First-principles data

[ωB97M-V//ωB97X-D3(BJ)] gas-phase electron-impact dissociative ionization La(NH₂) + e⁻ → NH₂⁺ + La + 2e⁻ (remark: not checked against measurements; an atom's spin-orbit lowering may be too small): thermodynamic threshold (T = 0 K) = 15.18 eV
[PBE0-D3(BJ)] gas-phase reaction AlH3 + NH3 → AlH2(NH2) + H2 (remark: not checked against measurements): reaction enthalpy change, ΔH_rxn (298 K) = -85.0 kJ mol⁻¹, ΔrS(298 K, 1 bar) = -18 J/(mol K)
[CCSD(T)//ωB97X-D3(BJ)] gas-phase ion-pair formation e⁻ + SiCpF → SiF⁺ + Cp⁻ + e⁻ (remark: not checked against measurements): thermodynamic threshold (T = 0 K) = 8.81 eV
[HSE06 hybrid DFT] F at an interstitial site in a-InGaZnO₄, mean over 3 sites with 1 In + 2 Zn around the defect's anion, Fermi level at the conduction band minimum, against ½F2 (remark: a learned potential made the glass; not checked against measurements): defect formation energy E^f[X^q] for q = -1 = -3.17 eV